First-principles data

Calculations on KAsTeO6 [Imma, No. 74] (no spin) with r2SCAN+rVV10 yield a formation energy of -1.44 eV per atom. With r2SCAN+rVV10, we obtain for AcAsTe [Pnma, No. 62] a formation energy of -1.50 eV per atom. With DFT (PBE), we obtain for NaB3O5 [Fdd2, No. 43] a formation energy of -2.30 eV per atom. In the lab, Na2B6O10 (phase not stated) shows a formation enthalpy of -1094.7 kcal/mol (polycrystal, 298 K, solution calorimetry). With HSE06+D3, we obtain for (PCl3)(BrCl) [Cm, No. 8] a formation energy of -0.56 eV per atom. With r2SCAN+rVV10, we obtain for Sc2InCl5F2 [P2/m] a formation energy of -2.66 eV per atom. Calculations on WO2Cl2 [Fmm2, No. 42] with r2SCAN meta-GGA yield a formation energy of -1.79 eV per atom. When WO2Cl2 (phase not stated) is measured, the formation enthalpy is -791 kJ/mol (single crystal). Calculations on Na2Hg2MnS4 [P42/n] with DFT (PBE) yield a formation energy of -0.56 eV per atom. Calculations on WRe2O6 [Pbcn, No. 60] with r2SCAN meta-GGA yield a formation energy of -1.80 eV per atom. Calculations on Sc2Ni3Si5 [Ibam] with r2SCAN meta-GGA yield a formation energy of -0.73 eV per atom. Calculations on Li3(SO4)Br [P63mc, No. 186] with DFT (PBE) yield a formation energy of -1.80 eV per atom. With r2SCAN meta-GGA, we obtain for SiB2O5 [I-4, No. 82] a formation energy of -2.66 eV per atom. Calculations on ZrICl [C2/m, No. 12] with r2SCAN+rVV10 yield a formation energy of -1.52 eV per atom. Calculations on Sr2CaMoO6 [P21/c, No. 14] with r2SCANh yield a formation energy of -2.92 eV per atom. Calculations on CsNpO4 [P21/c] with r2SCAN meta-GGA yield a formation energy of -2.63 eV per atom. With r2SCAN meta-GGA, we obtain for V2BeP [P21/m, No. 11] a formation energy of -0.68 eV per atom. Calculations on Sr13Ni2Zn2 [Immm, No. 71] (no spin) with r2SCAN meta-GGA yield a formation energy of 0.03 eV per atom. Calculations on NpCoGe2 [Cmcm, No. 63] with r2SCAN meta-GGA yield a formation energy of -0.50 eV per atom. With r2SCAN meta-GGA, we obtain for Li3PdF5 [Cmcm, No. 63] a formation energy of -2.52 eV per atom. Calculations on InMoF4 [I41md, No. 109] with r2SCAN+U yield a formation energy of -2.36 eV per atom. With r2SCAN+D4, we obtain for C2H2N3Cl [P21, No. 4] a formation energy of 0.17 eV per atom. With r2SCAN meta-GGA, we obtain for Be2ScF7 [C2/m, No. 12] a formation energy of -3.76 eV per atom. Calculations on La6OsBi2 [P-62m, No. 189] with r2SCAN+rVV10 yield a formation energy of -0.65 eV per atom. Calculations on Mn2ReN3 [P63/mmc, No. 194] with DFT (PBE) yield a formation energy of -0.15 eV per atom. With r2SCAN meta-GGA, we obtain for K2PdBr5 [P4/m, No. 83] a formation energy of -1.20 eV per atom.